DFT results

Within r2SCAN+rVV10, chalcopyrite AGSe (temperature: 300) is found to have a c-axis lattice thermal conductivity at 300 K from the Boltzmann transport equation with r2SCAN of 0.62 W/(m K). When it is measured, the thermal conductivity is 1 W/(m K) (single crystal, along c).
Within r2SCAN meta-GGA, orthorhombic aluminum oxide (Cmc2_1, orthorhombic) (temperature: 300) is found to have a c-axis lattice thermal conductivity at 300 K from the Boltzmann transport equation with r2SCAN of 36.61 W/(m K). Experiment gives Al2O3 (sapphire, R-3c) a thermal conductivity of 0.4 W/(cm K) (single crystal, along c, 300 K).